DFT results

- InAlPAs (space group P3m1): PET-OMAD-S (machine-learned potential) energy of formation -0.33 eV/atom
- Hf2TlN (space group P6_3/mmc, #194): PET-OMat-S (machine-learned potential) energy of formation -0.94 eV/atom
- Hf2TiRh (space group P4/mmm, #123): PBEsol bulk modulus 146 GPa
- gallium nitride, -1.2% uniaxial strain along [1-100]: r2SCAN energy relative to the unstrained cell 1.575 meV/atom, uniaxial stress, positive in tension -3.628 GPa
- Al3InSb4 (space group P-43m, #215): PBEsol volume 30.4 Å³/atom
- Ag2HgSnS2Se2 (space group Fmm2, #42), +1.2% biaxial strain in the (001) plane: LDA energy relative to the unstrained cell 1.021 meV/atom, mean in-plane stress, positive in tension 0.547 GPa
- Al2AsSb (space group I-42d, #122): r2SCAN hole mass (harmonic mean over directions) 0.274 m_e
- AgAlSO5 (space group C2/c, #15): r2SCAN volume 11.1 Å³/atom